Computed values

Formula, Space group, System, Method, Result
Ba3Rh4Sn4, I-42m, "Ga substituting for Sn, 1 in 12", r2SCAN+D3(BJ), density of states N(E) averaged over approximately EF ± 0.4 eV 0.543 states/eV per atom
CrGaO6V2, "R3, no. 146", "Mn-on-vanadium substitution (site 1 of 2), 1 in 8", PBEsol, density of states N(E) averaged over approximately EF ± 0.4 eV 0.422 states/eV per atom; spin polarisation in the vicinity of the Fermi level 98.17 %; net μ_spin per cell 6 μB; maximum spin magnetic moment on a single atom 3.503 μB